r2SCAN molecular dynamics run on antimony telluride (Sb2Te3), struck Te lattice atom, tetradymite structure, PKA bonded to 3 Sb, 140-atom supercell at 0 K, r2SCAN+rVV10 lattice constants, recoil direction [-0.48 1 -0.52 -0.01], 46° off the nearest bond direction, impact parameter 0.2 Å to the Te atom 4.3 Å ahead, single trajectory at a PKA energy of 14.3 eV finished: distance of the struck atom from its site (at 7.62 fs) = 0.35 Å, distance of the struck atom from its site (at 12.51 fs) = 0.58 Å, distance of the struck atom from its site (at 17.49 fs) = 0.80 Å, distance of the struck atom from its site (at 25.22 fs) = 1.14 Å, distance of the struck atom from its site (at 36.23 fs) = 1.58 Å, distance of the struck atom from its site (at 54.71 fs) = 2.22 Å